Sn3Zn3Te5Se [Cm] by rVV10 -> V/N 33 Å^3/atom
HfSn2S6 [P-31m, #162], on the lattice of HfTi2S6 by HSE06+D3(BJ) -> softest optical mode frequency at q = 0 (negative if unstable) 34.37 cm⁻¹
CuIn3As2S2 [P-4m2, #115] by r²SCAN -> density 5.220 g/cm³, average nearest-neighbor distance 2.497 angstrom, lattice parameter a 4.169 angstrom, lattice constant c 11.38 angstrom, mean bond length between the As site and its 4 nearest neighbours 2.613 angstrom
Pt3Au2Cu [P-3m1], -1.5% uniaxial strain along [1-100] by HSEsol (remark: without LO-TO splitting) -> highest-frequency Γ mode without LO–TO splitting 242 cm⁻¹
SrCaPd2O6 [Amm2, #38] by GGA-PBEsol -> softest optical mode frequency at q = 0 (negative if unstable) 116.7 cm⁻¹
TiNbIr6 [P4/mmm, #123] by GGA-PBEsol -> softest optical mode frequency at q = 0 (negative if unstable) 112.5 cm⁻¹, ρph(300 K) in the ab plane 9.504 μΩ-cm, phonon-limited electrical resistivity ρc at room temperature 10.62 μΩ-cm, λ 0.273, electronic MFP λe (T = 300 K) 11.63 nm
InGa3AlAs5 [R3m, #160] by HSE (remark: without LO-TO splitting) -> highest-frequency Γ mode without LO–TO splitting 374 cm⁻¹
LiCo2GaO4 [I-42m] by mBJ -> largest atomic spin magnetic moment 2.722 μB
Na2HOBr [P21/m, #11] by GGA-PBEsol -> enthalpy of formation -1.5 eV per atom
In2Ge2ScGaS6 [C2, #5] by GGA-PBEsol -> V/N 21 Å^3/atom
FeCoPt2 [P4/mmm, #123] by HSE12s -> magnetic moment per atom 1.7 μB/atom
GeBiO2I [I4mm, #107] by GGA-PBEsol (remark: doubtful) -> me* 0.27 mₑ
Ba2SrCu3O6 [C2/m, #12], +1.6% biaxial strain in the (100) plane by GGA-PBEsol -> E_strain 5.168 meV atom⁻¹, mean in-plane stress σ∥ (positive = tensile) 3.572 GPa
Zr2PdNiCu2In2 [P-4m2] by MACE-MPA-0 (machine-learned potential) (remark: without LO-TO splitting) -> highest-frequency Γ mode without LO–TO splitting 190 cm⁻¹
CaPdAl6 [P4/mmm], -2.4% biaxial strain in the (001) plane by MACE-MPA-0 (machine-learned potential) (remark: without LO-TO splitting) -> highest-frequency Γ mode without LO–TO splitting 362 cm⁻¹
GaAl6P4As3 [R3m, #160], +1% biaxial strain in the (11-20) plane by r²SCAN -> E_strain 2.365 meV atom⁻¹, mean in-plane stress σ∥ (positive = tensile) 1.746 GPa
Cu3Ir4Pb2 [P-3m1, #164] by BLYP (remark: doubtful: it relaxed to a cell whose proportions differ from the given one's by over 8%) -> calculated band-gap energy 0.0 eV
ordered Hf0.5Ti0.5Ni3 [Cmmm, #65] by r2SCAN+rVV10 -> V/N 12 Å^3/atom
Ir2Ru [Immm, #71] by HISS+SOC -> calculated band-gap energy 0.0 eV
Li2PbSe3 [Imm2, #44] by HSE -> V/N 27 Å^3/atom
Ga2AlN3 [P3m1, #156], +3% uniaxial strain along [0001] by vdW-DF3-opt1 -> E_strain 11.29 meV atom⁻¹, uniaxial stress σ (positive in tension) 10.88 GPa
Sr3SnSe4 [Cmmm, #65] by TM (remark: doubtful) -> me* 0.41 mₑ
Hg3ZnS3Se [P3m1] by GGA-PBEsol -> softest optical mode frequency at q = 0 (negative if unstable) 17.61 cm⁻¹
Cs4H4TeS3 [Cm, #8] by MACE-MPA-0+D3(BJ) (machine-learned potential) -> V/N 29 Å^3/atom